Calculated properties

compound	symmetry	system	method	ionization potential (IP) [eV]	measured
tetragonal La1 O1 P1 Zn1(101) surface	P4/nmm, tetragonal	outermost layer La, subsurface ZnO, from the bulk band edges	HSE	3.09	-
monoclinic As5 I1 Te7(20-1) surface	Cm, monoclinic	outermost layer Te, subsurface Te and As, from the bulk band edges	r²SCAN+rVV10	4.69	-
trigonal N2 Ti1 Zn1(11-20) surface	P3m1, trigonal	outermost layer N2 Ti1 Zn1, subsurface N2 Ti1 Zn1, from the bulk band edges	HSE	4.84	-
tetragonal Al1 Cu1 Se2(100) surface	P42/m, tetragonal	outermost layer a half layer of Cu, subsurface Se, from the bulk band edges	r²SCAN+rVV10	5.80	-
triclinic Ba1 Co1 O7 P2(010) surface	P-1, triclinic	outermost layer CoO2, subsurface O, from the bulk band edges	HSE	7.10	-
orthorhombic Co2 O4 Si1(100) surface	Pnma, orthorhombic	outermost layer Co, subsurface 2 O, from the bulk band edges	r²SCAN+U	5.47	-
33R-SiC(01-12) surface	-	outermost layer C, subsurface Si, C, Si (out of SiC) and C, from the bulk band edges	r²SCAN	6.23	SiC (phase not stated): ionisation energy 6.5 eV (approximate value)
cubic As3 Ga4 Sb1(210) surface	P-43m, cubic	outermost layer a half layer of SbAs, subsurface Ga, from the bulk band edges	r²SCAN+rVV10	4.97	-
lanarkite-type Pb2MoO5(100) surface	-	outermost layer O, subsurface Mo, from the bulk band edges	r²SCAN	7.55	-
tetragonal O19 Y2 Zr8(001) surface	P-4m2, tetragonal	outermost layer O, subsurface Zr, O and O, from the bulk band edges	HSE	8.40	-
orthorhombic Ca2 Se3 Sn1(011) surface	Immm, orthorhombic	outermost layer a half layer of Sn, subsurface Se, from the bulk band edges	HSE	4.62	-
La5Ir2O12	C2/m	(001) surface, ending in half a plane of Ir over 2 O, from the bulk band edges	HSE	5.86	-
Ba3Sc2O6	I4/mmm	(101) surface, ending in ScO over O, from the bulk band edges	HSE	4.86	-
monoclinic Ca2 N3 Nb1(11-1) surface	C2/c, monoclinic	outermost layer a half layer of Ca2N2, subsurface CaNb, from the bulk band edges	HSE	3.42	-
Ca2MnAl2Si3O12(OH)	P21/m	(10-1) surface, ending in half a plane of Al over O, from the bulk band edges	r²SCAN+U	6.20	-
triclinic C1 Ca1 O3(001) surface	P-1, triclinic	outermost layer O, subsurface O and CaC, from the bulk band edges	HSE	7.45	-